Simulation summary

Crystal; Space group; Case; Theory; Calculated band-gap energy [eV]; experiment
Ca2AgSn; No. 225; -; HSE12s; 0.0; -
TiTa2W3; No. 123; -; DFT-HSE06; 0.0; -
Au2Ga2Te3Se; No. 5; -; DFT-HSE06; 0.3; -
Hg2MnZnS2Se2; P1; -1.5% biaxial strain in the (001) plane; GW (G0W0 from r2SCAN); 1.2; -
WAlS4; No. 12; -; DFT-HSE06; 0.6; -
AlNiCu2; No. 25; -; r2SCAN+rVV10; 0.0; -
Zn4SeSPo2; No. 82; +3% uniaxial strain parallel to [110]; DFT-r2SCAN; 0.8; -
Y2Fe4Si3Ge; Amm2; +2.4% biaxial strain in the (001) plane, other dimensions held; DFT-PBEsol; 0.0; -
Y3Te2Se; No. 164; -; HSE06+SOC; 0.0; -
MgRuPtAl; No. 216; -; DFT-HSE06; 0.0; -
InAlS3; No. 160; biaxially strained by +0.75% in the (0001) plane; vdW-DF2; 1.2; -
Fr2CsH3; No. 139; at the lattice parameters of Fr2RbH3; DD-r2SCANH; 4.1; -
ZrAuCd2; No. 123; -; optB88-vdW; 0.0; -
HfSSe; No. 156; biaxially strained by -1% in the (0001) plane; HSE06+D3(BJ); 0.7; -
BaSr2ZrAl2O9; No. 164; -; DFT (LDA); 0.0; -
3R-WSe2; -; biaxially strained by +0.5% in the (0001) plane; RS-DDH; 1.4; unstrained WSe2 (P63/mmc): band gap = 1.2 eV (indirect)